Computed values

DD-PBE0 run on interstitially incorporated O₂ molecule in underdense amorphous InGaZnO₄ (density 5.53 g cm⁻³), cavity-adjacent position occupied in the 0 charge state by spin-triplet O₂, both O atoms uncoordinated by metal (remark: a learned potential made the glass; not checked against measurements, and a related check on crystals missed; one site in one model; includes a lasting rearrangement of the glass) finished: effective Hubbard correlation energy U of the defect = -0.01 eV
r2SCAN meta-GGA run on N on O's site in amorphous In-Ga-Zn oxide (In:Ga:Zn = 5:1:6), at an O site originally bonded to In at 2.03 Å, Zn at 2.05 Å, In at 2.09 Å, Zn at 2.44 Å (remark: a learned potential made the glass; not checked against measurements, and a related check on crystals missed; a single hole may be bound too weakly; one site in one model) finished: effective Hubbard correlation energy U of the defect = -0.06 eV
DD-PBE0 run on self-trapped holes (a peroxide at charge +2) in amorphous In-Ga-Zn oxide (In:Ga:Zn = 3:2:1), on atoms within a few Å of an O site at the top of the valence band, originally bonded to Ga at 1.96 Å, Zn at 1.97 Å, Zn at 2.04 Å, In at 2.32 Å (remark: a learned potential made the glass; not checked against measurements, and a related check on crystals missed; a single hole may be bound too weakly; one site in one model) finished: effective Hubbard correlation energy U of the defect = -0.51 eV
HISS run on N_O defect in a-Ga-Zn-O (Ga/Zn = 2/1), O site, first coordination shell in the undefected structure: 3 Ga at 1.84, 1.86, 1.87 Å (remark: a learned potential made the glass; not checked against measurements, and a related check on crystals missed; a single hole may be bound too weakly; one site in one model) finished: effective Hubbard correlation energy U of the defect = 0.13 eV